Computed values

* Sn3Ge2Si (I-4m2), (100) surface, 6.5 Å film, hydrogen-capped: DFT-HSE06 calculated direct gap E_g,dir 1.837 eV